Simulation summary

Crystal, Symmetry, System, Theory, Remark, Defect formation energy [eV]
Al3Cu4Zn, Pmma, "V_Cu[0] center (site 1 of 2), 32-atom cell, from the pure elements", hybrid DFT (HSE06), doubtful: it includes the strain energy of another functional's geometry, 0.47
RhRuTe4, P21/c, "Rh_Ru[0] center, 24-atom cell, from the pure elements", DFT (r2SCAN), -, -0.11